[r2SCAN + spin-orbit coupling] Sc2CeRb2S6 (space group C2/m): spin splitting of the valence band = 0.00 meV, valence-band spin-splitting strength αv = 0.00 eV Å, energy separation of the spin-split conduction bands = 0.00 meV, spin-splitting coefficient α for conduction electrons = 0.00 eV Å
[r2SCAN + spin-orbit coupling] K2HI2O6Cl (space group Pca21): spin splitting of the valence band = 8 meV, valence-band spin-splitting strength αv = 0.12 eV Å, energy separation of the spin-split conduction bands = 13 meV, spin-splitting coefficient α for conduction electrons = 0.18 eV Å